Calculated properties

In₂Ga₃AlN₆ (indium gallium aluminum nitride) [P3m1, no. 156]
functional: PET-MAD-S 1.6 (machine-learned potential)
formation energy from the elements: -0.57 eV atom⁻¹